GGA-PBEsol run on Na2MnCl4 (Pbam), neutral Cl vacancy (4-fold site), 28-atom cell finished: net spin moment of the cell = 19 μB, largest spin moment on one atom = 4.237 μB
r²SCAN run on Mg4S3Te (P3m1, #156), Cl_S (site 3 of 3), Cl doping level: 16.7% (remark: doubtful: the moment doesn't fit the electron count, so bands are partly filled on this k-mesh) finished: net spin moment of the cell = 0.510 μB, largest spin moment on one atom = 0.058 μB
LDA run on WMoSe3Te (P3m1), I substituting for Se (site 2 of 6), 1 in 18 (remark: doubtful: the moment doesn't fit the electron count, so bands are partly filled on this k-mesh) finished: net spin moment of the cell = 0.542 μB, largest spin moment on one atom = 0.104 μB
GGA-PBE run on TiSiC2 (Cm, #8), Sb_Si (site 4 of 5), Sb doping level: 10% (remark: doubtful: the moment doesn't fit the electron count, so bands are partly filled on this k-mesh) finished: net spin moment of the cell = 0.667 μB, largest spin moment on one atom = 0.069 μB
r²SCAN+rVV10 run on scheelite SrWO4 (I41/a), Ta substituting for W, 1 in 4 finished: net spin moment of the cell = 1 μB, largest spin moment on one atom = 0.203 μB
GGA-PBE run on rutile GeO2, N_O, 1 of 16 replaced finished: net spin moment of the cell = 1 μB
GGA-PBE run on ZrSnSSe3 (Cm, #8), Nb_Zr (site 2 of 2), 1 of 6 replaced (remark: doubtful: the moment doesn't fit the electron count, so bands are partly filled on this k-mesh) finished: net spin moment of the cell = 0.660 μB, largest spin moment on one atom = 0.223 μB
r²SCAN+rVV10 run on Ba2HfZrO6 (Fm-3m, #225), substitutional vanadium impurity at the Zr site, V doping level: 25% finished: net spin moment of the cell = 1.009 μB, largest spin moment on one atom = 0.968 μB